{"compound": "Ca2AlGa7", "space_group": "C222", "method": "MS-PBEl", "remark": "doubtful: it includes the strain energy of another functional's geometry", "energy of mixing from CaAl4 and CaGa4 in the I4/mmm structure [meV/atom]": -9.352}